Relaxed structures from a DFT study of Na on In's site in InAl3P4 (P-43m)

They can include metastable forms and reference structures, such as a clean host or a free molecule. Learned potentials proposed many of the starting structures, and made any amorphous part.

A periodic cell (Al18In5NaP24, charge -2), relaxed in r2SCAN:
48
Lattice="-5.5794 -5.5794 5.5794 -5.5794 5.5794 5.5794 -5.5794 0 -11.1589" pbc="T T T"
P -7.023 1.442 -7.051
P -9.703 -1.456 -7.032
In -5.567 0.003 -5.611
Al -8.386 2.79 -5.631
Al -8.383 -2.799 -5.546
P -9.659 -4.072 -4.078
P -7.014 -1.431 -4.13
P -9.706 1.459 -4.126
P -12.641 4.077 -4.094
Al -11.131 -2.797 -2.812
Al -5.578 -2.775 -2.782
Al -13.967 -0.046 -2.769
Al -8.373 0.009 -2.798
Al -2.771 0.043 -2.78
Al -11.205 2.789 -2.8
P -4.102 -1.462 -1.463
P -7.03 1.462 -1.462
P -9.694 4.113 -1.471
P -7.025 -4.119 -1.438
P -9.709 -1.431 -1.444
P -12.623 1.439 -1.436
Al -8.367 -2.768 -0.001
In -11.177 0 0.015
In -5.557 0.001 -0.024
Al -8.368 2.799 -0.001
P -9.712 -4.118 1.434
P -7.024 -1.426 1.437
P -4.113 1.438 1.432
P -12.633 -1.46 1.455
P -9.709 1.461 1.457
P -7.039 4.117 1.464
Al -11.161 -2.775 2.776
Al -5.606 -2.799 2.803
Al -13.965 0.043 2.774
Al -8.364 0.009 2.792
Al -2.768 -0.046 2.764
Al -5.534 2.787 2.795
P -7.077 -4.073 4.072
P -9.718 -1.437 4.122
P -7.032 1.457 4.123
P -4.096 4.075 4.086
Al -8.351 -2.801 5.542
Na -5.576 -5.561 5.575
In -11.164 0.002 5.601
In -5.575 -0.01 5.574
Al -8.351 2.79 5.625
P -7.03 -1.451 7.023
P -9.713 1.44 7.046

A periodic cell (Al18In5NaP24, atomic moments summing to 1 μB), relaxed in r2SCAN:
48
Lattice="-5.5794 -5.5794 5.5794 -5.5794 5.5794 5.5794 -5.5794 0 -11.1589" pbc="T T T"
P -9.71 -1.447 -7.024
P -7.032 1.432 -7.032
Al -8.332 -2.772 -5.616
In -5.557 -0.011 -5.601
Al -8.375 2.793 -5.603
P -7.024 -1.444 -4.131
P -9.701 1.465 -4.13
P -9.568 -4.005 -4.009
Al -11.189 -2.78 -2.776
Al -13.945 -0.016 -2.79
Al -8.371 0.009 -2.804
Al -2.815 -0.044 -2.808
Al -11.183 2.806 -2.822
Al -5.579 2.782 -2.786
P -7.031 -4.126 -1.454
P -15.223 -1.482 -1.502
P -9.694 -1.454 -1.462
P -4.13 -1.481 -1.452
P -12.6 1.441 -1.467
P -7.033 1.445 -1.452
P -9.7 4.099 -1.465
Al -8.366 -2.79 -0.003
In -11.167 -0.011 -0.002
In -5.569 -0.01 -0.007
Al -8.37 2.776 -0.001
P -9.703 -4.123 1.449
P -12.606 -1.477 1.45
P -9.707 1.443 1.449
P -7.041 -1.453 1.459
P -1.499 -1.465 1.48
P -4.139 1.438 1.467
P -7.036 4.105 1.455
Al -5.543 -2.779 2.77
Al -13.926 -0.041 2.801
Al -8.365 0.011 2.8
Al -2.785 -0.024 2.78
Al -11.16 2.784 2.78
Al -5.568 2.8 2.814
P -7.176 -3.999 3.997
P -9.707 -1.451 4.12
P -7.039 1.464 4.133
Na -5.573 -5.488 5.564
Al -8.406 -2.772 5.616
In -11.17 -0.014 5.589
In -5.574 0.014 5.575
Al -8.358 2.798 5.61
P -7.022 -1.445 7.018
P -9.706 1.431 7.027

A periodic cell (Al18In5NaP24, charge +2, atomic moments summing to 1 μB), relaxed in r2SCAN with forces of up to 0.12 eV/Å left:
48
Lattice="-5.5794 -5.5794 5.5794 -5.5794 5.5794 5.5794 -5.5794 0 -11.1589" pbc="T T T"
P -6.258 -0.701 -9.592
Al -8.183 0.105 -8.357
P -7.086 1.514 -6.852
Al -8.505 -2.921 -5.627
In -11.06 -0.006 -5.595
In -5.68 -0.099 -5.508
Al -8.36 2.807 -5.365
P -12.528 -1.493 -4.179
P -7.219 -1.573 -4.103
P -4.225 1.443 -4.118
P -9.749 1.469 -4.039
P -10.154 -4.577 -3.914
Al -13.796 0.011 -2.883
Al -2.846 -0.011 -2.859
Al -5.667 -2.834 -2.812
Al -11.242 -2.839 -2.686
Al -8.429 -0.021 -2.738
Al -5.616 2.803 -2.748
Al -11.05 2.964 -2.725
P -14.937 -1.716 -1.656
P -4.184 -1.448 -1.525
P -12.602 1.513 -1.502
P -7.097 -4.108 -1.42
P -9.761 -1.482 -1.44
P -7.058 1.439 -1.435
P -9.643 4.085 -1.24
Al -8.453 -2.81 0.015
In -11.182 0.019 -0.002
In -5.594 -0.008 -0.021
Al -8.32 2.728 0.12
P -7.082 -1.449 1.411
P -4.081 1.387 1.428
P -12.623 -1.377 1.544
P -9.727 1.429 1.505
P -6.977 4.126 1.521
Al -5.545 -2.68 2.702
Al -5.514 2.729 2.749
Al -8.393 -0.036 2.79
Al -14.006 -0.061 2.943
P -7.274 -3.855 3.876
P -4.047 -1.44 4.043
P -9.735 -1.436 4.149
P -6.965 1.399 4.086
Al -8.579 2.556 5.264
Al -8.42 -2.739 5.617
In -11.203 0.014 5.568
P -9.667 1.468 7.026
Na -11.025 0.098 10.288

A periodic cell (Al18In5NaP24, charge -1, atomic moments summing to 0.5 μB), relaxed in r2SCAN:
48
Lattice="-5.5794 -5.5794 5.5794 -5.5794 5.5794 5.5794 -5.5794 0 -11.1589" pbc="T T T"
P -7.032 1.45 -7.042
Al -8.376 -2.804 -5.565
In -5.581 -0.004 -5.605
Al -8.37 2.803 -5.6
P -9.635 -4.083 -4.056
P -7.03 -1.441 -4.131
P -9.706 1.467 -4.13
Al -11.14 -2.801 -2.801
Al -5.585 -2.783 -2.788
Al -13.933 -0.007 -2.8
Al -8.373 0.01 -2.799
Al -2.796 0.018 -2.803
Al -11.178 2.803 -2.795
P -4.118 -1.458 -1.468
P -9.703 -1.441 -1.453
P -7.033 1.459 -1.463
P -9.693 4.118 -1.462
P -7.02 -4.124 -1.437
P -12.607 1.449 -1.447
Al -8.367 -2.78 -0.002
Na -16.728 -0.001 -0.008
In -11.162 -0.002 0.009
In -5.571 -0.001 -0.019
Al -8.37 2.79 -0.002
P -9.717 -4.123 1.432
P -7.031 -1.436 1.446
P -4.13 1.449 1.444
P -12.615 -1.454 1.462
P -1.52 -1.491 1.522
P -9.706 1.458 1.46
P -7.045 4.122 1.453
Al -11.154 -2.784 2.783
Al -5.596 -2.801 2.794
Al -13.941 0.018 2.797
Al -8.363 0.01 2.794
Al -2.799 -0.011 2.791
Al -5.568 2.801 2.787
P -7.1 -4.086 4.051
P -4.134 -1.463 4.134
P -9.704 -1.446 4.123
P -7.033 1.467 4.129
Al -8.359 -2.806 5.56
In -11.153 -0.005 5.595
In -5.576 0.002 5.575
Al -8.364 2.805 5.603
P -7.021 -1.461 7.017
P -9.706 1.45 7.036
P -9.626 -1.502 9.621

A periodic cell (Al18In5NaP24, charge +1, atomic moments summing to 1.5 μB), relaxed in r2SCAN:
48
Lattice="-5.5794 -5.5794 5.5794 -5.5794 5.5794 5.5794 -5.5794 0 -11.1589" pbc="T T T"
Al -8.396 0.024 -8.34
P -9.713 -1.45 -7.02
P -7.029 1.46 -7.037
Al -8.347 -2.773 -5.6
In -5.564 0.008 -5.587
Al -8.357 2.789 -5.559
P -9.626 -4.048 -4.063
P -7.019 -1.446 -4.135
P -9.687 1.445 -4.128
P -12.749 3.975 -3.983
Al -11.171 -2.774 -2.79
Al -13.935 0.022 -2.8
Al -8.354 -0.005 -2.798
Al -2.796 -0.011 -2.812
Al -11.103 2.769 -2.772
P -7.03 -4.108 -1.47
P -4.126 -1.45 -1.468
P -9.695 -1.449 -1.463
P -12.599 1.457 -1.458
P -7.031 1.46 -1.467
P -9.688 4.132 -1.455
Al -8.36 -2.783 -0.012
In -11.144 -0.004 0.012
In -5.575 0.01 -0.015
Na -0.077 -0.037 0.046
Al -8.36 2.787 -0.01
P -9.694 -4.108 1.441
P -7.029 -1.448 1.445
P -7.037 4.127 1.442
P -12.6 -1.458 1.458
P -9.688 1.464 1.451
P -4.125 1.465 1.461
Al -11.146 -2.794 2.788
Al -5.553 -2.771 2.772
Al -13.932 -0.012 2.787
Al -8.366 -0.004 2.781
Al -11.154 2.791 2.773
Al -5.61 2.793 2.783
P -7.115 -4.029 4.032
P -9.704 -1.447 4.115
P -7.038 1.448 4.115
Al -8.39 2.768 5.539
Al -8.381 -2.766 5.593
In -11.174 -0.002 5.561
In -5.586 0.014 5.584
P -7.034 -1.447 7.032
P -9.712 1.448 7.024
P -9.631 -1.524 9.631

A periodic cell (Al18In5NaP24, atomic moments summing to 1 μB), relaxed in r2SCAN:
48
Lattice="-5.5794 -5.5794 5.5794 -5.5794 5.5794 5.5794 -5.5794 0 -11.1589" pbc="T T T"
P -7.066 -1.488 -9.668
Al -8.373 -0.072 -8.362
P -9.723 -1.492 -7.003
P -7.06 1.399 -7.01
P -9.697 4.105 -7.021
Al -8.334 -2.812 -5.602
In -11.167 -0.025 -5.561
In -5.58 -0.044 -5.59
Al -8.406 2.772 -5.589
Na -11.192 -5.424 -5.545
P -12.612 -1.488 -4.118
P -7.03 -1.485 -4.108
P -9.711 1.425 -4.111
P -9.555 -4.024 -3.959
Al -13.963 -0.067 -2.755
Al -2.832 -0.09 -2.801
Al -8.381 -0.029 -2.788
Al -5.59 2.744 -2.774
Al -11.19 2.771 -2.805
Al -11.208 -2.815 -2.739
P -12.606 1.402 -1.452
P -7.036 -4.164 -1.429
P -9.702 -1.49 -1.439
P -4.136 -1.515 -1.428
P -7.042 1.408 -1.439
P -9.709 4.061 -1.438
Al -8.376 -2.829 0.017
In -11.175 -0.043 0.021
In -5.574 -0.034 0.011
Al -8.378 2.734 0.019
P -9.719 -4.165 1.461
P -12.618 -1.513 1.467
P -7.046 -1.484 1.47
P -9.713 1.404 1.474
P -4.146 1.407 1.494
P -7.042 4.065 1.472
Al -5.547 -2.813 2.776
Al -13.927 -0.086 2.832
Al -8.37 -0.028 2.823
Al -11.164 2.745 2.805
Al -5.567 2.776 2.848
P -7.212 -4.015 3.983
P -9.724 -1.485 4.14
P -7.045 1.427 4.152
Al -8.422 -2.804 5.639
In -11.174 -0.043 5.619
Al -8.352 2.769 5.633
P -9.7 1.397 7.05

A periodic cell (Al36In11NaP48, charge -2), relaxed in r2SCAN:
96
Lattice="5.5794 11.1589 5.5794 5.5794 5.5794 -11.1589 -5.5794 11.1589 -5.5794" pbc="T T T"
P 1.451 15.277 -12.63
Al 2.778 13.95 -11.17
In -0.004 16.741 -11.187
Al 2.789 19.532 -11.165
P 4.12 9.691 -9.703
P 1.458 12.61 -9.706
P -1.45 15.283 -9.713
P 4.132 15.27 -9.713
P 1.457 18.189 -9.703
P 4.129 20.862 -9.708
Al 5.617 8.35 -8.387
Al 2.789 11.143 -8.377
Al -0.007 13.934 -8.373
Al 5.59 13.948 -8.36
Al 2.797 16.725 -8.378
Al 5.589 19.528 -8.371
Al 2.788 22.311 -8.364
Al 5.531 25.118 -8.389
P 4.11 7.038 -7.053
P 1.446 9.703 -7.029
P 7.024 9.719 -7.019
P -1.475 12.618 -7.048
P 4.114 12.611 -7.041
P 1.454 15.274 -7.047
P 7.048 15.272 -7.032
P 4.124 18.187 -7.044
P 1.45 20.856 -7.029
P 7.029 20.871 -7.035
P 4.113 23.763 -7.023
Al 2.786 8.354 -5.586
In -0.028 11.162 -5.583
In 5.572 11.163 -5.565
Al 2.788 13.946 -5.581
In 0.014 16.743 -5.588
In 5.604 16.74 -5.581
Al 2.804 19.526 -5.576
Al 8.387 19.504 -5.62
In 5.576 22.316 -5.593
Al -2.809 13.929 -5.541
Al 8.385 13.957 -5.531
P 1.452 7.03 -4.121
P -1.47 9.697 -4.129
P 4.112 9.695 -4.126
P 1.456 12.609 -4.123
P 7.017 12.6 -4.109
P -4.085 12.659 -4.083
P 9.664 15.241 -4.088
P -1.44 15.298 -4.136
P 4.131 15.277 -4.131
P 1.47 18.179 -4.143
P 7.053 18.189 -4.118
P 4.15 20.859 -4.139
Al 2.781 5.563 -2.791
Al -0.012 8.371 -2.8
Al 5.578 8.366 -2.791
Al 2.781 11.146 -2.783
Al -2.814 11.194 -2.814
Al 5.583 13.947 -2.776
Al -0.006 13.951 -2.791
Al -2.78 16.734 -2.781
Al 2.796 16.732 -2.792
Al 8.383 16.683 -2.806
Al 0.048 19.536 -2.775
Al 5.585 19.514 -2.801
Al 2.774 22.262 -2.776
P 1.456 4.111 -1.46
P -1.462 7.033 -1.461
P 4.117 7.032 -1.466
P -1.454 12.614 -1.453
P 4.115 12.609 -1.456
P 1.452 15.282 -1.452
P -1.463 18.209 -1.463
P 4.136 18.183 -1.467
P 1.492 20.82 -1.497
P 1.446 9.69 -1.448
P 7.021 15.28 -1.43
Na 0.001 0.002 0
In -0.004 5.561 -0.005
Al 2.799 8.369 0.01
In -0.001 11.174 -0.001
In 5.579 11.16 0.023
Al 2.788 13.949 0.009
Al 8.357 13.934 0.006
In 5.567 16.736 -0.004
In 0 16.765 -0.002
Al 2.77 19.539 -0.048
P 4.124 15.293 1.448
P 1.455 7.028 1.455
P 4.127 9.694 1.467
P 1.452 12.607 1.452
P 7.041 12.61 1.474
P 1.46 18.208 1.46
Al 2.814 11.19 2.814
Al 5.539 13.925 2.807
Al 2.778 16.734 2.778
P 4.083 12.655 4.083

A periodic cell (Al36In11NaP48, charge -1, atomic moments summing to 0.5 μB), relaxed in r2SCAN:
96
Lattice="5.5794 11.1589 5.5794 5.5794 5.5794 -11.1589 -5.5794 11.1589 -5.5794" pbc="T T T"
Al 2.772 16.786 -13.963
Al -0.001 13.942 -13.935
Al 2.79 22.311 -13.945
P 4.118 12.619 -12.618
P 1.461 15.291 -12.618
P 4.128 18.205 -12.608
P 4.111 23.779 -12.621
In 0.002 11.165 -11.157
In 5.578 11.155 -11.159
Al 2.786 13.955 -11.161
In -0.004 16.744 -11.171
In 5.577 16.754 -11.158
Al 2.79 19.537 -11.16
In 5.576 22.334 -11.16
P 4.127 9.696 -9.705
P 1.459 12.619 -9.698
P 7.037 12.615 -9.699
P -1.456 15.288 -9.705
P 4.127 15.285 -9.706
P 1.456 18.196 -9.703
P 7.027 18.201 -9.708
P 4.122 20.873 -9.702
P 7.04 23.775 -9.694
Al 2.796 5.59 -8.38
Al 0.005 8.371 -8.375
Al 5.623 8.356 -8.395
Al 2.797 11.149 -8.378
Al -2.797 11.178 -8.365
Al -0.007 13.946 -8.368
Al 5.584 13.954 -8.367
Al 2.791 16.737 -8.371
Al 5.584 19.538 -8.371
Al 2.784 22.32 -8.366
Al 8.367 22.312 -8.368
Al 8.386 16.788 -8.348
P 4.127 7.051 -7.049
P 1.454 9.708 -7.034
P 7.029 9.715 -7.024
P -1.469 12.633 -7.027
P 4.116 12.62 -7.04
P 1.456 15.28 -7.041
P 7.039 15.29 -7.041
P 4.121 18.202 -7.039
P 1.448 20.866 -7.033
P 7.029 20.869 -7.029
P 4.114 23.767 -7.019
Al 2.782 2.792 -5.573
In 0.001 5.584 -5.575
Al -2.774 8.359 -5.572
Al 2.789 8.364 -5.585
In -0.013 11.165 -5.582
In 5.566 11.157 -5.579
Al 2.787 13.948 -5.578
Al 8.352 13.942 -5.576
In -0.002 16.738 -5.589
In 5.589 16.746 -5.582
Al 2.789 19.534 -5.579
Al 8.401 19.512 -5.621
Al -2.817 13.938 -5.532
P 1.459 7.039 -4.118
P -1.46 9.713 -4.115
P 4.115 9.699 -4.122
P -4.098 12.638 -4.098
P 1.453 12.617 -4.12
P 7.013 12.605 -4.119
P -1.445 15.297 -4.126
P 4.124 15.287 -4.13
P 1.458 18.186 -4.141
P 7.043 18.209 -4.132
P 4.121 20.869 -4.122
P 9.621 15.178 -4.042
Al 2.779 5.569 -2.781
Al -0.004 8.375 -2.791
Al 5.577 8.368 -2.79
Al 2.785 11.157 -2.787
Al -0.005 13.958 -2.786
Al 5.576 13.954 -2.788
Al 2.79 16.74 -2.792
Al -0.009 19.519 -2.806
P 1.453 4.117 -1.451
P 4.116 7.04 -1.461
P 1.451 9.705 -1.451
P 4.116 12.622 -1.456
P 1.455 15.293 -1.455
P 7.034 15.289 -1.456
P 4.138 18.188 -1.463
P 1.55 20.746 -1.55
Al 2.789 8.374 0.006
In 5.575 11.167 0.01
Al 2.784 13.958 0.008
Na 0.018 22.241 0.004
P 4.113 9.712 1.459
P 7.023 12.631 1.465
P 4.126 15.291 1.451
Al 5.535 13.935 2.822
P 4.108 12.627 4.109

A periodic cell (Al36In11NaP48, charge +1, atomic moments summing to 1.5 μB), relaxed in r2SCAN:
96
Lattice="5.5794 11.1589 5.5794 5.5794 5.5794 -11.1589 -5.5794 11.1589 -5.5794" pbc="T T T"
Al 2.798 11.153 -13.933
Al 0.022 13.919 -13.918
Al 2.803 16.711 -13.931
P 4.12 12.621 -12.614
P 1.453 15.278 -12.596
P 4.123 18.196 -12.611
P 4.114 23.764 -12.62
Al -2.78 13.948 -11.154
In 5.574 16.728 -11.161
Al 2.791 19.521 -11.152
In 5.576 22.318 -11.157
Al 2.767 8.393 -11.108
In 0.002 11.165 -11.131
Al 2.794 13.945 -11.148
In 0.002 16.748 -11.15
P 4.129 9.717 -9.696
P 1.464 12.618 -9.689
P -1.451 15.285 -9.708
P 4.125 15.282 -9.699
P 1.46 18.197 -9.693
P 7.026 18.193 -9.705
P 4.126 20.862 -9.702
P 7.041 23.758 -9.692
Al -0.006 8.372 -8.35
Al 8.361 11.146 -8.375
Al -2.779 11.179 -8.372
Al 2.786 11.157 -8.358
Al 5.573 13.942 -8.37
Al 0.004 13.956 -8.373
Al 2.79 16.735 -8.367
Al 8.341 16.702 -8.392
Al 0.001 19.528 -8.367
Al 5.575 19.523 -8.367
Al 2.786 22.303 -8.365
Al 2.763 5.601 -8.342
Al 5.552 8.378 -8.349
P 4.109 7.038 -7.023
P 1.449 9.706 -7.027
P 7.033 9.7 -7.026
P -1.447 12.622 -7.044
P 4.112 12.621 -7.035
P 1.458 15.28 -7.035
P 7.017 15.279 -7.028
P 4.114 18.201 -7.037
P 1.451 20.859 -7.029
P 7.032 20.858 -7.025
P 4.118 23.752 -7.022
In 0.006 5.59 -5.568
Al -2.779 8.358 -5.556
Al 2.779 8.374 -5.571
In 0.001 11.17 -5.573
In 5.553 11.155 -5.58
Al 8.34 13.92 -5.599
Al -2.772 13.96 -5.602
Al 2.786 13.951 -5.573
In -0.002 16.742 -5.595
In 5.564 16.745 -5.579
Na 11.099 16.75 -5.559
Al 2.782 19.527 -5.578
P 1.461 7.035 -4.113
P -1.444 9.7 -4.122
P 4.118 9.696 -4.117
P 1.462 12.617 -4.116
P 7.023 12.598 -4.116
P -1.448 15.283 -4.124
P 4.125 15.282 -4.123
P 1.457 18.184 -4.123
P 7.018 18.193 -4.111
P 4.117 20.852 -4.117
P -4.029 12.709 -4.029
P 9.586 15.163 -4.004
Al 0.049 2.813 -2.806
Al 2.799 5.578 -2.793
Al 0.005 8.367 -2.784
Al 2.787 11.153 -2.786
Al 0.002 13.942 -2.787
Al 5.57 13.945 -2.79
Al 2.788 16.728 -2.786
Al -0.018 19.516 -2.8
P 4.119 7.04 -1.463
P 1.456 9.7 -1.451
P 4.114 12.619 -1.459
P 4.121 18.183 -1.452
P 1.531 20.787 -1.527
P 1.465 4.14 -1.449
P 1.451 15.283 -1.449
P 7.027 15.27 -1.447
In 0.003 5.593 0.002
Al 2.789 8.365 -0.003
In 5.578 11.168 -0.008
Al 2.785 13.943 0.001
P 4.128 9.703 1.444
P 7.045 12.612 1.448
P 1.462 7.039 1.462
P 4.124 15.273 1.463
P 4 12.745 4

A periodic cell (Al36In11NaP48, atomic moments summing to 1 μB), relaxed in r2SCAN:
96
Lattice="5.5794 11.1589 5.5794 5.5794 5.5794 -11.1589 -5.5794 11.1589 -5.5794" pbc="T T T"
Al 0.031 13.924 -13.916
P 1.469 15.282 -12.604
P 4.115 23.769 -12.62
In 0.008 11.169 -11.162
Al 2.796 13.94 -11.153
In 0 16.741 -11.164
In 5.583 16.737 -11.153
Al 2.786 19.526 -11.16
In 5.577 22.32 -11.158
Na 5.597 27.802 -11.113
P 4.124 9.694 -9.717
P 1.461 12.614 -9.696
P 7.038 12.61 -9.698
P -1.453 15.287 -9.704
P 4.123 15.281 -9.704
P 1.457 18.192 -9.702
P 7.023 18.197 -9.71
P 4.119 20.865 -9.706
Al 2.756 5.621 -8.355
Al 0.003 8.379 -8.373
Al 5.586 8.357 -8.389
Al 2.797 11.143 -8.379
Al -2.773 11.198 -8.389
Al 5.577 13.944 -8.372
Al 0.004 13.951 -8.372
Al 2.791 16.734 -8.369
Al 8.377 16.781 -8.356
Al 0.001 19.524 -8.37
Al 5.581 19.533 -8.373
Al 2.784 22.312 -8.373
Al 8.37 22.302 -8.365
P 7.025 15.292 -7.052
P 4.121 7.043 -7.037
P 1.455 9.706 -7.033
P 7.029 9.701 -7.034
P -1.448 12.626 -7.034
P 4.114 12.615 -7.042
P 1.458 15.282 -7.034
P 4.119 18.201 -7.042
P 9.692 18.179 -7.039
P 1.448 20.866 -7.034
P 7.026 20.863 -7.029
P 4.105 23.77 -7.026
Al 2.784 2.798 -5.572
In -0.003 5.585 -5.566
Al -2.756 8.352 -5.552
Al 2.786 8.368 -5.578
In 0.002 11.163 -5.577
In 5.563 11.152 -5.589
Al -2.799 13.94 -5.57
Al 2.787 13.945 -5.578
Al 8.332 13.932 -5.613
In -0.002 16.742 -5.586
In 5.578 16.743 -5.585
Al 2.786 19.533 -5.586
Al 8.395 19.506 -5.624
P 1.466 7.03 -4.118
P -1.436 9.701 -4.11
P 4.121 9.698 -4.121
P -4.045 12.647 -4.054
P 1.46 12.614 -4.117
P 7.017 12.607 -4.123
P -1.445 15.284 -4.128
P 4.122 15.286 -4.13
P 1.462 18.194 -4.127
P 7.028 18.212 -4.138
P 4.121 20.868 -4.131
P 9.567 15.141 -3.985
Al 2.784 5.563 -2.778
Al 0.011 8.359 -2.781
Al -2.769 11.163 -2.775
Al 2.789 11.152 -2.785
Al 0.002 13.949 -2.787
Al 5.565 13.95 -2.791
Al -2.792 16.724 -2.794
Al 2.789 16.733 -2.788
Al -0.029 19.522 -2.809
P 1.583 20.743 -1.565
P 1.447 4.112 -1.452
P -1.46 7.032 -1.461
P 4.12 7.036 -1.461
P 4.115 12.617 -1.455
P 1.456 15.286 -1.452
P 7.024 15.283 -1.457
P 4.135 18.19 -1.467
P 1.458 9.699 -1.449
P -1.441 12.62 -1.441
In 0.001 5.576 0
Al 2.791 8.364 0.005
In 5.574 11.163 0.006
Al 2.786 13.95 0.009
P 4.108 9.714 1.455
P 7.022 12.629 1.456
P 4.131 15.281 1.454
P 1.464 18.187 1.459
Al 5.539 13.923 2.822

A periodic cell (Al18In5NaP24, charge +1, net moment 3 μB), relaxed in HSE06:
48
Lattice="-5.5794 -5.5794 5.5794 -5.5794 5.5794 5.5794 -5.5794 0 -11.1589" pbc="T T T"
Al -8.401 0.036 -8.335
P -9.709 -1.449 -7.025
P -7.023 1.456 -7.031
Al -8.341 -2.764 -5.602
In -5.564 0.002 -5.58
Al -8.344 2.781 -5.55
P -7.022 -1.445 -4.127
P -9.693 1.448 -4.128
P -9.611 -4.033 -4.046
P -12.755 3.975 -3.979
Al -11.177 -2.766 -2.782
Al -8.355 0.002 -2.795
Al -2.805 -0.019 -2.821
Al -11.103 2.763 -2.758
P -7.028 -4.111 -1.462
P -15.189 -1.546 -1.548
P -9.689 -1.451 -1.468
P -4.129 -1.449 -1.464
P -12.603 1.453 -1.451
P -7.027 1.458 -1.461
P -9.689 4.133 -1.448
Al -8.361 -2.784 -0.01
In -11.14 -0.008 0.001
In -5.582 0.002 -0.013
Na -0.061 -0.032 0.033
Al -8.363 2.781 -0.007
P -9.697 -4.11 1.442
P -7.035 -1.447 1.449
P -9.699 1.457 1.447
P -7.036 4.131 1.433
P -12.595 -1.45 1.454
P -4.13 1.459 1.453
Al -11.151 -2.794 2.786
Al -5.551 -2.762 2.765
Al -13.924 -0.017 2.797
Al -8.369 0.004 2.78
Al -11.154 2.789 2.775
Al -5.617 2.786 2.769
P -7.134 -4.015 4.018
P -9.703 -1.448 4.11
P -7.034 1.448 4.119
Al -8.4 2.76 5.535
Al -8.392 -2.756 5.6
In -11.165 -0.003 5.559
In -5.58 0.012 5.581
P -7.031 -1.443 7.029
P -9.715 1.446 7.026
Al -8.349 0.029 8.351

A periodic cell (Al18In5NaP24, net moment 2 μB), relaxed in HSE06:
48
Lattice="-5.5794 -5.5794 5.5794 -5.5794 5.5794 5.5794 -5.5794 0 -11.1589" pbc="T T T"
P -9.709 -1.456 -7.027
P -7.053 1.426 -7.03
Al -8.316 -2.772 -5.634
In -11.152 0.008 -5.584
In -5.567 -0.005 -5.61
Al -8.408 2.806 -5.623
P -7.015 -1.453 -4.132
P -9.703 1.459 -4.134
P -9.516 -3.963 -3.938
Al -2.831 -0.074 -2.835
Al -13.961 -0.049 -2.771
Al -8.379 -0.001 -2.812
Al -11.194 2.804 -2.836
Al -5.584 2.772 -2.791
Al -11.216 -2.773 -2.747
P -9.704 -1.454 -1.451
P -12.599 1.43 -1.476
P -7.039 1.434 -1.463
P -9.71 4.086 -1.455
P -7.024 -4.136 -1.447
P -4.128 -1.489 -1.445
Al -8.367 -2.799 -0.005
In -11.171 -0.004 0.009
In -5.569 -0.004 -0.018
Al -8.368 2.765 -0.001
P -9.708 -4.133 1.443
P -12.61 -1.489 1.441
P -7.035 -1.455 1.448
P -1.449 -1.432 1.446
P -7.022 4.093 1.446
P -9.702 1.433 1.456
P -4.141 1.427 1.468
Al -5.522 -2.774 2.743
Al -13.906 -0.073 2.83
Al -8.356 0.004 2.806
Al -2.773 -0.048 2.764
Al -11.154 2.773 2.785
Al -5.545 2.806 2.828
P -7.225 -3.961 3.932
P -9.717 -1.455 4.121
P -7.027 1.458 4.131
Na -5.579 -5.377 5.573
Al -8.422 -2.77 5.63
In -11.159 -0.005 5.6
Al -8.327 2.805 5.618
P -7.021 -1.453 7.015
P -9.681 1.429 7.027
P -9.707 -1.431 9.705

A periodic cell (Al18In5NaP24, charge -1, net moment 1 μB), relaxed in HSE06:
48
Lattice="-5.5794 -5.5794 5.5794 -5.5794 5.5794 5.5794 -5.5794 0 -11.1589" pbc="T T T"
P -7.039 1.45 -7.065
In -5.577 0.009 -5.602
Al -8.391 -2.788 -5.539
Al -8.332 2.752 -5.543
P -9.666 -4.106 -4.102
P -7.021 -1.431 -4.127
P -9.725 1.469 -4.107
Al -11.122 -2.808 -2.814
Al -5.586 -2.771 -2.775
Al -8.374 0.007 -2.794
Al -13.902 0.051 -2.826
Al -2.79 0.057 -2.775
Al -11.216 2.816 -2.79
P -4.109 -1.451 -1.459
P -7.042 1.47 -1.463
P -9.705 4.122 -1.466
P -7.027 -4.113 -1.43
P -9.71 -1.436 -1.446
P -12.611 1.457 -1.415
Al -8.37 -2.768 0.006
In -11.164 -0.004 0.023
In -5.572 0.011 -0.022
Al -8.385 2.796 -0.002
P -9.72 -4.113 1.434
P -7.031 -1.42 1.441
P -4.109 1.457 1.442
P -1.477 -1.476 1.476
P -12.627 -1.446 1.483
P -9.71 1.466 1.471
P -7.068 4.131 1.46
Al -5.625 2.755 2.748
Al -11.156 -2.78 2.789
Al -5.625 -2.788 2.813
Al -8.372 0.007 2.798
Al -2.785 -0.048 2.769
Al -13.966 0.051 2.796
P -7.051 -4.109 4.091
P -4.139 -1.456 4.135
P -9.72 -1.439 4.133
P -7.056 1.471 4.143
Al -8.343 -2.806 5.534
Na -5.497 5.495 5.498
In -11.169 0 5.601
In -5.577 0.005 5.573
Al -8.372 2.817 5.636
P -7.026 -1.464 7.026
P -9.735 1.459 7.047
P -9.517 -1.629 9.514

A periodic cell (Al18In5NaP24, charge -2), relaxed in HSE06:
48
Lattice="-5.5794 -5.5794 5.5794 -5.5794 5.5794 5.5794 -5.5794 0 -11.1589" pbc="T T T"
P -7.026 1.437 -7.063
In -5.565 0.004 -5.621
Al -8.38 2.788 -5.635
Al -8.385 -2.797 -5.544
P -9.661 -4.074 -4.081
P -7.007 -1.429 -4.135
P -9.703 1.465 -4.128
P -12.641 4.077 -4.094
Al -11.125 -2.797 -2.807
Al -5.579 -2.775 -2.78
Al -13.961 -0.05 -2.77
Al -8.374 0.007 -2.803
Al -2.769 0.05 -2.783
Al -11.21 2.784 -2.801
P -4.092 -1.466 -1.469
P -7.032 1.463 -1.469
P -9.694 4.107 -1.478
P -7.022 -4.12 -1.433
P -9.712 -1.422 -1.436
P -12.625 1.437 -1.431
Al -8.368 -2.768 -0.002
In -11.179 0.002 0.027
In -5.552 0.001 -0.035
Al -8.369 2.797 -0.003
P -9.715 -4.121 1.428
P -7.022 -1.421 1.428
P -4.11 1.438 1.425
P -12.641 -1.462 1.463
P -9.702 1.463 1.465
P -7.044 4.108 1.471
Al -11.159 -2.775 2.773
Al -5.611 -2.795 2.802
Al -2.776 -0.052 2.762
Al -13.967 0.049 2.777
Al -8.361 0.005 2.797
Al -5.526 2.787 2.793
P -7.073 -4.074 4.076
P -4.131 -1.456 4.132
P -9.729 -1.43 4.128
P -7.034 1.468 4.121
P -4.091 4.074 4.087
Al -8.35 -2.797 5.537
Na -5.574 -5.566 5.574
In -11.17 0.002 5.612
In -5.58 -0.005 5.575
Al -8.355 2.787 5.632
P -7.025 -1.458 7.023
P -9.713 1.438 7.056
